Simulation summary

SevenNet-0+D3(BJ) (machine-learned potential) gives neutral V(Se) (site 3 of 8) in In₆SSe₈ (Cm) (45-atom cell, μ_i = μ_i(pure element)) (remark: doubtful: the cells may differ in a second way, such as a distortion that only some of them made, so their differences needn't come from the stated change) a defect formation enthalpy ΔH_f of 1.61 eV. r²SCAN predicts that neutral V(Ge) (next to 3 Ge and 1 Si) in ordered Si₀.₅Ge₀.₅ (Imm2) (32-atom supercell, Ge-rich conditions) has a defect formation enthalpy ΔH_f of 3.03 eV. HSE06 gives neutral Si(Ge) (next to 1 Si and 3 Sn) in SnGe₄Si₉ (R3m) (42-atom cell, μ_i = μ_i(pure element)) (remark: doubtful: it includes the strain energy of another functional's geometry) a defect formation enthalpy ΔH_f of 0.00 eV. vdW-DF-C09 gives a neutral Ta vacancy in TaCu3Zn2 (P4/mmm) (24-atom cell, from the pure elements) (remark: doubtful: it includes the strain energy of another functional's geometry) a defect formation enthalpy ΔH_f of 3.00 eV.